First-principles data

| crystal | space group | method | remark | mixing energy relative to AgRh₃Pt₅ and AgRh₃Ni₅ in the Fmm2 structure [meV per atom] |
|---|---|---|---|---|
| AgRh₃Ni₃Pt₂ | Cm | DFT-LDA | doubtful: it includes the strain energy of another functional's geometry | -6.056 |